Simulation summary

rev-vdW-DF2 run on AgNi3Cu3Al (R3m) (remark: doubtful: it includes the strain energy of another functional's geometry) finished: ΔH_f = -0.06 eV/atom
TM run on Pb2GeHgTe4 (Cmmm, orthorhombic) (remark: doubtful: it includes the strain energy of another functional's geometry) finished: ΔH_f = -0.15 eV/atom